Formula, Space group, System, Functional, Remark, Result
non-crystalline Ga2O3, -, "Ga atom (bonded to 4 O; 2.32 Å from the defect) at interstitial H (charge -1; as a hydroxyl; nearest metals Ga at 2.3 Å, Ga at 2.3 Å, Ga at 2.4 Å, Ga at 2.5 Å and Ga at 2.9 Å)", HSE06 on r2SCAN geometries, such values missed their lab check; a learned potential made the glass; metals trap two of the electrons; includes a lasting rearrangement of the glass, C_Q (e²qQ/h) of ⁷¹Ga -29.5 MHz
hexagonal lanthanum oxide, "P-3m1, No. 164", "Ge_La-Al_La associate, charge 0, spin 1/2, about C1 symmetry, nucleus: O with 5 La at 2.43 to 2.80 Å, 3.11 Å from the atom with the most spin, mean of 2 alike", PBEsol on HSE06 geometries, this charge is never the stable one, isotropic hyperfine interaction with the oxygen-17 nucleus -9.92 MHz; electron–nuclear dipolar coupling constant T for ¹⁷O (A∥ = A_iso + 2T) -5.29 MHz; eQV_zz/h at the ¹⁷O nucleus 0.96 MHz; Voronoi spin population of the atom 0.042 electrons
a free-standing (001) film of 6 cation layers cut from polar orthorhombic (Pca21) Hf0.5Zr0.5O2, -, "polar axis c, Hf and Zr in alternate planes, with 1 HF taken up on each face per 26 Å² cell, faces named by its polarization as cut", HSE06 on r2SCAN+rVV10 geometries, "not checked against measurements; the film left that phase as it relaxed, and what it became depends on the search; sensitive to the arrangement of H", vacuum level on the side the polarization points toward minus that on the opposite side -0.38 eV
rhenium, "P63/mmc, No. 194", "suspended (10-11)-oriented film, 1.9 nm in thickness,, 18 atomic planes, top and bottom Re-terminated and truncated 0.35 Å above the next plane, [1-210] transport at 300 K", RPBE on rescaled r2SCAN geometries, not checked against measurements, width-normalized ballistic conductance 23.2 G₀/nm; conductance per unit cross-section in the ballistic limit 0.942 ×10¹⁵ S/m²; area-normalized ballistic conductance relative to bulk 0.856; CRTA conductivity divided by the bulk value at identical τ 0.631